1. Hg3As2BrCl in P1: LDA m_h* (harmonic average over directions) 0.208 m_0, max. Γ phonon freq. (computed cell) 263.8 cm-1, mixing enthalpy with respect to P1̄ Hg₃As₂Cl₂ and P1̄ Hg₃As₂Br₂ 1.583 meV per atom
2. TiSiC2 in R3m: r2SCAN m_h* (harmonic average over directions) 1.366 m_0
3. CdAsP in I2₁2₁2₁, orthorhombic: r²SCAN+rVV10 average volume per atom 23.4 Å³ per atom
4. Ba2LaTaO6 in C2/m, -1% biaxial strain in the (001) plane: PBEsol E_strained − E_unstrained 1.722 meV per atom, mean in-plane normal stress in the tension-positive convention -1.753 GPa
5. NaInHfF₆ in P312, trigonal: mTASK calculated band gap E_g 6.75 eV
6. Y2Cu3Al in Cm: r2SCAN electron-phonon coupling parameter 0.551, electronic MFP λ_e (T = 300 K) 3.840 nm
7. FeIr₂Rh in I4̄m2, tetragonal: PBEsol magnetic moment 0.68 Bohr magnetons per atom
8. Cr₂O in P3̄m1, trigonal, lattice parameters set to V₂O values: r2SCAN lowest zone-center optical phonon frequency (negative if imaginary) 149.3 cm-1
9. SiO2 in P6322, +1.12% shear strain between [11-20] and [1-100]: PBEsol static refractive index n(0) averaged over directions 1.476; vs lab value: unstrained SiO2 (quartz, P3121): refractive index 1.553 (at 589.3 nm, 293 K)
10. Rh3Pt3Au2Zn4 in I4/mmm, -1.6% uniaxial strain along [001]: r2SCAN DOS within ~0.4 eV of E_F 0.631 states/eV per atom, E_strained − E_unstrained 0.685 meV per atom, longitudinal stress in uniaxial tension (+) or compression (−) -0.884 GPa
11. MgCuCd2Se4 in I-42m: MACE-MPA-0 (machine-learned potential) E_form -0.63 eV/atom
12. TaVCo₂Sb₂ in P4̄m2, tetragonal: PBEsol magnetic moment 0.33 Bohr magnetons per atom